Simulation summary

According to r2SCAN+rVV10, Cs1 Pt1 Te3 U1 (#63) has a formation energy from the elements of -1.0 eV per atom.
At the r2SCAN level, L21 Ni₂ZrSn shows a formation energy from the elements of -0.5 eV per atom.
According to r2SCAN+rVV10, Ge1 K2 Te4 U1 (#10) has a formation energy from the elements of -0.9 eV per atom.
According to r2SCAN, Cu2Al (Cmcm) has a formation energy from the elements of -0.2 eV per atom. Experimentally, Cu2Al (phase not stated) has a formation enthalpy of -16.5 kcal/mol (298 K).
According to r2SCAN, Al1 Ni6 Sc5 (#71) has a formation energy from the elements of -0.5 eV per atom.
According to r2SCAN+rVV10, Be1 Cu2 Sn1 Te4 (#82) has a formation energy from the elements of -0.2 eV per atom.
At the r2SCAN level, Ga1 K1 O6 Se2 (#62) shows a formation energy from the elements of -1.4 eV per atom.
At the r2SCAN+rVV10 level, C₁₈H₁₆N₄O (#15) shows a formation energy from the elements of -0.1 eV per atom.
At the r2SCAN level, Ba2 In3 Zn1 (#8) shows a formation energy from the elements of -0.5 eV per atom.
At the r2SCAN level, Ge1 Sc6 Se3 Si2 (#12) shows a formation energy from the elements of -1.4 eV per atom.
At the r2SCAN level, Hf1 Ir4 Sn1 Zn2 (#123) shows a formation energy from the elements of -0.5 eV per atom.
According to r2SCAN+rVV10, Ac2 Na3 Te6 U1 (#12) has a formation energy from the elements of -1.5 eV per atom.
According to r2SCAN+U, Ac1 Fe2 O8 Pa1 (#119) has a formation energy from the elements of -2.5 eV per atom.
At the r2SCAN level, F9 Mg1 Na2 Rb3 (#164) shows a formation energy from the elements of -2.7 eV per atom.
According to r2SCAN+rVV10, ordered Cs₀.₂₅Li₀.₇₅At (#6) has a formation energy from the elements of -1.3 eV per atom.
According to r2SCAN, Al3 Pt12 Ta1 (#123) has a formation energy from the elements of -0.8 eV per atom.
At the r2SCAN+U level, Al1 Cr1 Li4 O6 (#5) shows a formation energy from the elements of -2.4 eV per atom.
According to r2SCAN, Te1 Ti1 (#187) has a formation energy from the elements of -0.7 eV per atom.
According to r2SCAN, Al2 Cu1 Zr6 (#189) has a formation energy from the elements of -0.3 eV per atom.
At the r2SCAN level, La2CSe (R-3m) shows a formation energy from the elements of -1.2 eV per atom.
According to r2SCAN, Mg2 Na3 Sb1 Se6 (#12) has a formation energy from the elements of -1.1 eV per atom.
According to r2SCAN+rVV10, C₁₄H₁₅N₃O₃ (#2) has a formation energy from the elements of -0.2 eV per atom.
At the r2SCAN+rVV10 level, I1 Lu1 O4 (#29) shows a formation energy from the elements of -1.9 eV per atom.
According to r2SCAN, Ag5 Au5 Sn2 (#12) has a formation energy from the elements of 0.0 eV per atom.